DFT results

Within rev-vdW-DF2//r2SCAN+rVV10, the reaction O-WF5* + Me2NNH2 → O-WF4(NHNMe2)* + HF (co-reactant's ligand exchange; following O-H* + WF6 → O-WF5* + HF; the grafted W is bonded to one O of the surface) on OH-terminated α-cristobalite SiO2(101) with 4.9 OH nm⁻² as single silanols (1.63 nm² supercell) (remark: not checked against measurements) is found to have a reactant adsorption energy (negative if bound) of -1.11 eV, an energy of the separated products relative to the separated reactants of -0.18 eV, a reaction energy from isolated reactants to adsorbed products (before desorption) of -0.70 eV and a desorption energy of the gas-phase product of 0.53 eV.